Simulation summary

Crystal  Symmetry  Case  Method  Remark  Result
appearance of F⁺ from gaseous SnF2I under electron impact (co-products: SnFI + 2 e⁻)  -  -  r2SCAN-D4//ωB97X-D3(BJ)  not checked against measurements  0 K thermochemical limit for the reaction 20.67 eV
aqueous [Fe(NH3)2(OH)(H2O)3]²⁺  -  octahedral, sextet  B3LYP-D4/C-PCM with no outer waters  -  O-H bond distance (most positive H) 0.972 Å; zero-point vibrational energy 427.0 kJ mol⁻¹; CN of Fe 6
silyl-transfer reaction Ir(CH2CHCH2)(CO)3 + SiH4 → Ir(SiH3)(CO)3 + CH3CHCH2 in the gas phase  -  -  ωB97M-V on a saddle from the learned potential OrbMol-v2  not checked against measurements; DFT didn't confirm this saddle  transition-state energy without ZPE or thermal corrections vs. the free reactants (singlet route, step 1 of 2) 39.8 kJ mol⁻¹
zinc-blende AlSb  -  interstitial Co atom  r2SCAN+rVV10  a lower state may be missing  no. of unpaired electrons for defect charge +1 2; no. of unpaired electrons for defect charge -1 0.0; no. of unpaired electrons for defect charge -2 1
gas-phase dissociation SiMeI3 → SiI3 + CH3  -  -  CCSD(T)//ωB97X-D3(BJ)  not checked against measurements  ΔE_diss(0 K) 3.61 eV
dissociative ionization of gaseous Bi(NH2)3 to Bi(NH2)2⁺ + NH2 + 2e⁻ by electron impact  -  -  r2SCAN-D4//ωB97X-D3(BJ)  not checked against measurements  0 K thermochemical limit for the reaction 8.92 eV
alpha-quartz SiO2  P3221  Te on O's site, net spin 1 μB at charge +1 and 0 μB at charge 0  r2SCAN  such energies were too low in their lab check  Eem^vert (e⁻ capture, initial q = +1) 3.62 eV; vertical absorption energy for exciting an electron from the defect at charge 0 to the conduction band 5.44 eV; vertical emission energy for radiative hole capture at charge state 0 1.17 eV; Franck-Condon photoionization energy for hole release from charge +1 2.99 eV
surface reaction CNH* → CN* + H* on the Si-terminated PtSi(011) surface (axes b < a < c)  -  -  optB88-vdW//rev-vdW-DF2  the same calculation in rev-vdW-DF2 missed its lab check; the saddle is mainly another motion than the bond's breaking  forward activation barrier from the adsorbed reactant 0.23 eV
TiSi(011) surface  Pnma, No. 62  outer planes as cut: Si2/Ti2/Ti2/Si2 at depths of 0.0/0.8/1.5/2.3 Å, axes: 6.5 × 3.6 × 5.0 Å  r2SCAN+rVV10//rev-vdW-DF2  not checked against measurements  work function 4.64 eV
heavily doped Si (Fd-3m) with Ga substituting for 1.56% of the host atoms (7.7×10²⁰ cm⁻³)  -  periodically repeated neutral dopants, lattice constants fixed at the undoped r2SCAN values, no SOC  TASK on r2SCAN geometries  not checked against measurements  ratio of doped to pristine band group velocity at the Fermi level, with supercell folding corrected for 0.99; unfolded spectral weight at the Fermi level 89 %; gallium admixture in the band at the Fermi energy 6.4 %; site-projected band weight at the Fermi surface (replaced atom, before doping) 1.6 %
reaction CH2CHC(O)CCHC* + O* → CHCHC(O)CCHC* + OH* on the Mo(110) surface  -  -  RPBE//rev-vdW-DF2  not checked against measurements  ΔE of reaction with adsorbates at infinite separation 0.65 eV
A15 Nb3Bi  -  r²SCAN geometry  r2SCAN + Boltzmann transport with a constant mean free path  not checked against measurements  three-axis average of the transverse orbital MR at a field-mean free path product of 100 T nm 7.0 %; three-axis average of the transverse orbital MR at a field-mean free path product of 1000 T nm 120 %; orbital contribution to the longitudinal magnetoresistance at Bλ = 100 T nm, averaged over x, y and z 2.8 %; orbital contribution to the longitudinal magnetoresistance at Bλ = 1000 T nm, averaged over x, y and z 31 %
an isolated pair of neutral Rb and Lu atoms  -  lowest electronic state found, relative to the separate atoms  scalar-relativistic PBE0  not checked against measurements  energy relative to the separated atoms at R = 0.8 Å 545.2 eV; energy relative to the separated atoms at R = 0.9 Å 340.6 eV; energy relative to the separated atoms at R = 1 Å 218.4 eV; energy relative to the separated atoms at R = 1.1 Å 144.1 eV; energy relative to the separated atoms at R = 1.2 Å 96.26 eV; energy relative to the separated atoms at R = 1.3 Å 65.47 eV
monoclinic HfO2  P2_1/c, No. 14  La at the Hf position, overall spin moment 1 μB when the defect charge is 0, 0 μB when it is -1  HSE06  the host also self-traps holes; from an extrapolated curve; such barriers missed their lab check, and real ones can be far lower  classical thermal barrier for hole capture from the 1D configuration-coordinate model, starting charge state -1 0.03 eV; Marcus barrier height for hole trapping at the defect with charge -1 0.06 eV
β-Si3N4(0001) with 6.0 NH2 and 6.0 NH per nm²  -  band of the bend of CH bonded to two C and Hf (mixed with the C-C stretch of CH bonded to two C and Hf; the 3rd highest in wavenumber of 5 such; 6 modes per cell) at the reacting site after the step N-H* + Hf(MeCp)2Me(OMe) → N-Hf(MeCp)2(OMe)* + CH4, 1.5 nm² cell  r2SCAN+rVV10  such values missed their lab check in r2SCAN+rVV10; the product may have lower forms  lower end of the band's harmonic frequency range 1051 cm-1; ω_harm (highest mode of the band) 1108 cm-1; harmonic IR band position for out-of-plane polarization 1084 cm-1; ν̃_harm for in-plane polarised light 1079 cm-1
Ta4AlC3 MAX phase  -  r²SCAN geometry  HSE06 + Boltzmann transport with a constant mean free path  the same calculation in r2SCAN missed its lab check  single-band carrier concentration at 295 K from the absolute value of the mean RH 0.915 ×10²² cm⁻³; Hall mobility per nm of mean free path at 295 K 3.80 cm²/(V s)